transition-state theory on rev-vdW-DF2//r2SCAN+rVV10 predicts that the reaction MoCl5 → MoCl5* (between the inhibitors) at a full inhibitor layer of butanethiol (bound by BuSH → C4H9S* + ½ H2; 5.9 per nm²) on bare (110) face of molybdenum (lateral cell area 1.54 nm², under 10 Pa of gas) (remark: not checked against measurements; each molecule is taken to wait as the bound ion; from a constrained structure, not a true saddle; its electronic state is in doubt; the adsorbed precursor is ionized, so this holds only at about one per cell; the inhibitors move aside, over an unknown barrier; the top may be a constrained point on the way into the layer; with estimated vibrations) has a log10 of the net turnover frequency in s⁻¹ at 250 °C, neglecting competing reactions of -18.3, a log10 of the net turnover frequency in s⁻¹ at 400 °C, neglecting competing reactions of -14.4 and a log10 of the net turnover frequency in s⁻¹ at 550 °C, neglecting competing reactions of -11.8.
transition-state theory on r2SCAN+rVV10 gives the reaction O-H* + WCl5 → O-WCl4* + HCl on methylated a-SiO₂ representing SiOCH, with surface densities of 2.8 nm⁻² for Si-CH₃ and 1.4 nm⁻² for OH (lateral cell area 1.45 nm², under 10 Pa of gas) (remark: this method missed its lab check on sticking probabilities; one patch of a glass that a learned potential made; the slab may have a lower form) a log10 of the net turnover frequency in s⁻¹ at 150 °C, neglecting competing reactions of 2.6, a log10 of the net turnover frequency in s⁻¹ at 250 °C, neglecting competing reactions of 1.8, a log10 of the net turnover frequency in s⁻¹ at 350 °C, neglecting competing reactions of 1.3 and a log10 of the net turnover frequency in s⁻¹ at 450 °C, neglecting competing reactions of 1.0.
transition-state theory on ωB97M-V//r2SCAN+rVV10 gives the reaction O-H* + RuCpEt(CO)2 → O-Ru(C5H5)(CO)2* + C2H6 (RuCpEt(CO)2 = dicarbonyl(cyclopentadienyl)(ethyl)ruthenium) on amorphous Al₂O₃ surface bearing 7.2 OH groups per nm² (lateral cell area 1.11 nm², under 10 Pa of gas) (remark: r2SCAN+rVV10 missed its lab check on sticking probabilities; includes a surface proton's move; one patch of a glass that a learned potential made; the saddle may be that of another motion; the slab has a lower form; with estimated vibrations) a log10 of the net turnover frequency in s⁻¹ at 150 °C, neglecting competing reactions of -10.5, a log10 of the net turnover frequency in s⁻¹ at 250 °C, neglecting competing reactions of -8.9, a log10 of the net turnover frequency in s⁻¹ at 350 °C, neglecting competing reactions of -7.7 and a log10 of the net turnover frequency in s⁻¹ at 450 °C, neglecting competing reactions of -6.9.
transition-state theory on r2SCAN+rVV10 gives the reaction [C4H10O3P]* + MoCl5 → Cl* + [C4H10O3P]MoCl4* at a full inhibitor layer of butylphosphonic acid (bound by BuPO3H2 → PC4H10O3* + ½ H2; 5.7 per nm²), less one molecule per cell, on bare Ru(0001) (1.57 nm² cell, gas at 10 Pa) (remark: not checked against measurements; each molecule is taken to wait as the bound ion; from a constrained structure, not a true saddle; includes a rearrangement of the surface; other bonds change too; the adsorbed precursor is ionized, so this holds only at about one per cell; the reference layer relaxed to a lower form; the top may be a constrained point on the way into the layer; with estimated vibrations) a log10 of the net turnover frequency in s⁻¹ at 250 °C, neglecting competing reactions of 1.9, a log10 of the net turnover frequency in s⁻¹ at 400 °C, neglecting competing reactions of 3.8 and a log10 of the net turnover frequency in s⁻¹ at 550 °C, neglecting competing reactions of 3.9.
transition-state theory on ωB97M-V//r2SCAN+rVV10 predicts that the reaction [C5H7O2]* + HfCp(NMe2)3 → NMe2* + [C5H7O2]Hf(C5H5)(NMe2)2 (HfCp(NMe2)3 = (cyclopentadienyl)tris(dimethylamido)hafnium) at a full inhibitor layer of acetylacetone (enol) (bound by Hacac + NH2* → C5H7O2* + NH3; 3.4 per nm²), less one molecule per cell, on a-Si₃N₄ with 4.3 NH₂/nm² and 4.3 NH/nm² (lateral cell area 1.16 nm², under 10 Pa of gas) (remark: not checked against measurements; from a constrained structure, not a true saddle; its edge-sharing tetrahedra may be unusually reactive; one patch of a glass that a learned potential made; the final products' energy is unknown; the slab has a lower form; with estimated vibrations) has a log10 of the net turnover frequency in s⁻¹ at 150 °C, neglecting competing reactions of -44.3, a log10 of the net turnover frequency in s⁻¹ at 250 °C, neglecting competing reactions of -36.7 and a log10 of the net turnover frequency in s⁻¹ at 350 °C, neglecting competing reactions of -31.5.
transition-state theory on rev-vdW-DF2//r2SCAN+rVV10 predicts that the reaction [C2H3O2]* + Hf(MeCp)2Me(OMe) → Me* + [C2H3O2]Hf(MeCp)2(OMe)* (Hf(MeCp)2Me(OMe) = methoxo(methyl)bis(methylcyclopentadienyl)hafnium) at a full inhibitor layer of acetic acid (bound by AcOH + OH* → C2H3O2* + H2O; 6.7 per nm²) on amorphous HfO₂ surface bearing 6.7 OH groups per nm² (lateral cell area 1.19 nm², under 10 Pa of gas) (remark: not checked against measurements; one patch of a glass that a learned potential made; other bonds change too; the product can fall back, so it assumes a further step that takes 1 s; with estimated vibrations) has a log10 of the net turnover frequency in s⁻¹ at 150 °C, neglecting competing reactions of -30.1, a log10 of the net turnover frequency in s⁻¹ at 250 °C, neglecting competing reactions of -27.6 and a log10 of the net turnover frequency in s⁻¹ at 350 °C, neglecting competing reactions of -25.9.
transition-state theory on optB88-vdW//r2SCAN+rVV10 gives the reaction [C2H5O]* + Ru(tmm)(CO)3 → [C2H5O]Ru(tmm)(CO)2* + CO (Ru(tmm)(CO)3 = tricarbonyl(trimethylenemethane)ruthenium) at a full inhibitor layer of ethanol (bound by EtOH → C2H5O* + ½ H2; 6.7 per nm²) on bare (110) face of tungsten (lateral cell area 1.48 nm², under 10 Pa of gas) (remark: not checked against measurements; from a constrained structure, not a true saddle; the final products' energy is unknown; with estimated vibrations) a log10 of the net turnover frequency in s⁻¹ at 150 °C, neglecting competing reactions of -60.5, a log10 of the net turnover frequency in s⁻¹ at 250 °C, neglecting competing reactions of -49.7 and a log10 of the net turnover frequency in s⁻¹ at 350 °C, neglecting competing reactions of -42.3.
transition-state theory on r2SCAN+rVV10 gives the reaction [C6H6N]* + MoO2Cl2 → Cl* + [C6H6N]MoO2Cl at a full inhibitor layer of aniline (bound by aniline → C6H6N* + ½ H2; 4.5 per nm²) on pristine TiN(100) (lateral cell area 1.78 nm², under 10 Pa of gas) (remark: not checked against measurements; from a constrained structure, not a true saddle; in the adsorbed product the ligand only bridges to the surface; its electronic state is in doubt; the top may be a constrained point on the way into the layer; with estimated vibrations) a log10 of the net turnover frequency in s⁻¹ at 250 °C, neglecting competing reactions of -11.3, a log10 of the net turnover frequency in s⁻¹ at 400 °C, neglecting competing reactions of -8.9 and a log10 of the net turnover frequency in s⁻¹ at 550 °C, neglecting competing reactions of -7.3.